First-principles data

| Formula | System | Functional | Remark | Al 2p3/2 BE (vs. E_vac of the adsorbate-free surface, one-point calibration to experiment) [eV] |
|---|---|---|---|---|
| pristine am-Al2O3 surface | surface Al atom (bonded to 4 O, and to Cl of the adsorbate; 1.0 Å below the adsorbate-free surface's top heavy atom) beside reacted AlMe2Cl (split into C2H6Al (on Al and O) and Cl (on Al)), surface coverage 0.90 nm⁻² | HSE06 ΔSCF on r2SCAN+rVV10 geometries | its lab check passed, but had no case like this; one small patch, and a learned potential made the glass; its calibration, in a metal, may not carry over; other products may be lower | 80.34 |